{"formula": "orthorhombic K2PbO3", "sg": "Cmc2_1", "xc": "Boltzmann equation in r2SCAN", "r2SCAN BTE coherent share of κ_lat at 300 K [%]": 14.87, "r2SCAN Boltzmann-transport lattice thermal conductivity anisotropy (highest/lowest direction) at 300 K": 2.15, "lattice thermal conductivity along the least conductive direction at 300 K (BTE, r2SCAN) [W/(m·K)]": 1.21, "average frequency-normalised phonon linewidth at 300 K (Boltzmann transport, r2SCAN) [%]": 4.80, "average κL (r2SCAN, 300 K) [W/(m·K)]": 1.7}
{"formula": "monoclinic LaYO2(O2)", "sg": "Cm", "xc": "r2SCAN", "ε∞": 4.04, "lowest optical phonon frequency ω_opt(Γ) [cm-1]": 118, "maximum phonon frequency ω_max at Γ (with NAC) [cm-1]": 856, "mean wavenumber of the polar vibrational modes [cm-1]": 251}
{"formula": "trigonal Pb5Bi2Te8", "sg": "P-3m1", "case": "gap: own, wavelength: 589, thickness: 500", "xc": "r2SCAN with independent particles and r2SCANh's gap, where absorption reaches 1 per μm", "absorption onset (α = 1 μm⁻¹) [eV]": 1.40}
{"formula": "orthorhombic La2ThSe5", "sg": "Pnma", "case": "(110) surface plane", "xc": "r2SCAN", "surface formation energy [J m⁻²]": 0.63}